formula & space group & case & method & surface energy γ relative to the bulk crystal and gas-phase H$_2$ [J/m^2] \\
\hline
(11$\bar{2}$0)-oriented ordered Sn$_{0.5}$Ge$_{0.5}$ surface & R$\bar{3}$m, #166 & 6.5 Å film, hydrogen-capped & PET-OMat-S (machine-learned potential) & 0.223 \\